First-principles data

When (cyclopentadienyl)tris(dimethylamido)zirconium adsorbed on amorphous SiO2 with 4.1 OH per nm² (1.45 nm² cell) is calculated with transition-state theory on rev-vdW-DF2//r²SCAN+rVV10 (remark: not checked against measurements; one patch of a glass that a learned potential made; the slab has a lower form), the Arrhenius desorption activation energy of the intact molecule at 250 °C is 1.14 eV, the common logarithm of k_des in s⁻¹ for the molecularly adsorbed species leaving intact at 150 °C is 7.8, the common logarithm of k_des in s⁻¹ for the molecularly adsorbed species leaving intact at 250 °C is 10.4 and the common logarithm of k_des in s⁻¹ for the molecularly adsorbed species leaving intact at 350 °C is 12.2.